Computed values

Task: estimate the r2SCAN + T-matrix and Boltzmann transport result for Ga substituting for In in bixbyite indium oxide (In(S₆) site, q = +2, without phonon-carrier scattering, n_def = 1e20 cm⁻³) (remark: this method missed its lab check on dopants that give free carriers; the defect's scattering is probably a little low; rough, as an atom is too loosely held to be harmonic).
Answer: mode-averaged phonon-defect scattering rate at ν = 0.5 THz 0.21 ns⁻¹, mode-averaged phonon-defect scattering rate at ν = 1 THz 4.0 ns⁻¹, mode-averaged phonon-defect scattering rate at ν = 1.5 THz 31 ns⁻¹, mode-averaged phonon-defect scattering rate at ν = 2 THz 97 ns⁻¹, mode-averaged phonon-defect scattering rate at ν = 3 THz 120 ns⁻¹ and mode-averaged phonon-defect scattering rate at ν = 4 THz 110 ns⁻¹

Q: What does HSE06 (partly with r2SCAN force constants) + T-matrix and Boltzmann transport give for Si on Ge's site in rutile GeO2 (space group P42/mnm) (neutral, 1e20 defects/cm³) (remark: the same calculation in r2SCAN missed its lab check)?
A: The mode-averaged phonon-defect scattering rate at ν = 1.5 THz is 0.091 ns⁻¹, the mode-averaged phonon-defect scattering rate at ν = 2 THz is 0.26 ns⁻¹, the mode-averaged phonon-defect scattering rate at ν = 3 THz is 1.2 ns⁻¹, the mode-averaged phonon-defect scattering rate at ν = 4 THz is 4.9 ns⁻¹, the mode-averaged phonon-defect scattering rate at ν = 6 THz is 37 ns⁻¹ and the mode-averaged phonon-defect scattering rate at ν = 8 THz is 70 ns⁻¹.

Task: estimate the r2SCAN + T-matrix and Boltzmann transport result for Mn substituting for In in indium phosphide (InP) (charge state -1, 5 unpaired electrons, free-carrier scattering neglected, defect concentration 1 × 10²⁰ cm⁻³) (remark: this method missed its lab check on dopants that give free carriers; the defect's scattering is probably a little low; leaves out scattering by the defect's spin or reorientation; the change in the bonds probably reaches beyond the atoms calculated).
Answer: mode-averaged phonon-defect scattering rate at ν = 0.5 THz 0.028 ns⁻¹, mode-averaged phonon-defect scattering rate at ν = 1 THz 0.56 ns⁻¹, mode-averaged phonon-defect scattering rate at ν = 1.5 THz 4.6 ns⁻¹, mode-averaged phonon-defect scattering rate at ν = 2 THz 25 ns⁻¹ and mode-averaged phonon-defect scattering rate at ν = 3 THz 55 ns⁻¹

Q: What does HSE06 (partly with r2SCAN force constants) + T-matrix and Boltzmann transport give for F substituting for N in zinc-blende boron nitride (charge state +2, free-carrier scattering neglected, defect concentration 1 × 10²⁰ cm⁻³) (remark: the same calculation in r2SCAN missed its lab check on dopants that give free carriers; the defect's scattering is probably a little low)?
A: The mode-averaged phonon-defect scattering rate at ν = 3 THz is 0.94 ns⁻¹, the mode-averaged phonon-defect scattering rate at ν = 4 THz is 5.1 ns⁻¹, the mode-averaged phonon-defect scattering rate at ν = 6 THz is 680 ns⁻¹, the mode-averaged phonon-defect scattering rate at ν = 8 THz is 23 ns⁻¹, the mode-averaged phonon-defect scattering rate at ν = 12 THz is 40 ns⁻¹ and the mode-averaged phonon-defect scattering rate at ν = 16 THz is 100 ns⁻¹.

Q: What does PBEsol (partly with r2SCAN force constants) + T-matrix and Boltzmann transport give for an interstitial Fe atom in carbon (C) (space group Fd3̄m, #227) (q = +1, 1 unpaired spin, defect density 1e20 cm⁻³, without phonon-carrier scattering) (remark: the same calculation in r2SCAN missed its lab check on dopants that give free carriers; leaves out scattering by the defect's spin or reorientation; from a small supercell, whose images affect the defect strongly)?
A: The mode-averaged phonon-defect scattering rate at ν = 4 THz is 3.3 ns⁻¹, the mode-averaged phonon-defect scattering rate at ν = 6 THz is 38 ns⁻¹, the mode-averaged phonon-defect scattering rate at ν = 8 THz is 480 ns⁻¹, the mode-averaged phonon-defect scattering rate at ν = 12 THz is 180 ns⁻¹, the mode-averaged phonon-defect scattering rate at ν = 16 THz is 220 ns⁻¹ and the mode-averaged phonon-defect scattering rate at ν = 24 THz is 200 ns⁻¹.

Task: estimate the HSE06 (partly with r2SCAN force constants) + T-matrix and Boltzmann transport result for an O substitutional in silicon (Si) (neutral, off-site O, vacancy–interstitial-like, defect concentration 1×10²⁰ cm⁻³) (remark: the same calculation in r2SCAN missed its lab check; from a small supercell, whose images affect the defect strongly).
Answer: mode-averaged phonon-defect scattering rate at ν = 1 THz 0.93 ns⁻¹, mode-averaged phonon-defect scattering rate at ν = 1.5 THz 12 ns⁻¹, mode-averaged phonon-defect scattering rate at ν = 2 THz 270 ns⁻¹, mode-averaged phonon-defect scattering rate at ν = 3 THz 53 ns⁻¹, mode-averaged phonon-defect scattering rate at ν = 4 THz 120 ns⁻¹ and mode-averaged phonon-defect scattering rate at ν = 6 THz 150 ns⁻¹

Q: What does HSE06 (partly with r2SCAN force constants) + T-matrix and Boltzmann transport give for Ir on Ga's site in wurtzite GaN (space group P63mc) (charge +2, no free-carrier scattering, 1e20 defects/cm³) (remark: the same calculation in r2SCAN missed its lab check on dopants that give free carriers; the defect's scattering is probably a little low; from a small supercell, whose images affect the defect strongly)?
A: The mode-averaged phonon-defect scattering rate at ν = 1 THz is 0.21 ns⁻¹, the mode-averaged phonon-defect scattering rate at ν = 1.5 THz is 1.7 ns⁻¹, the mode-averaged phonon-defect scattering rate at ν = 2 THz is 13 ns⁻¹, the mode-averaged phonon-defect scattering rate at ν = 3 THz is 200 ns⁻¹, the mode-averaged phonon-defect scattering rate at ν = 4 THz is 52 ns⁻¹ and the mode-averaged phonon-defect scattering rate at ν = 6 THz is 64 ns⁻¹.

Task: estimate the PBEsol (partly with r2SCAN force constants) + T-matrix and Boltzmann transport result for Ge on Ga's site in β-Ga2O3 (space group C2/m) (tetrahedral Ga site, charge +1, no free-carrier scattering, 1e20 defects/cm³) (remark: the same calculation in r2SCAN missed its lab check on dopants that give free carriers; the defect's scattering is probably a little low; the longest shear waves are probably too slow).
Answer: mode-averaged phonon-defect scattering rate at ν = 1 THz 0.025 ns⁻¹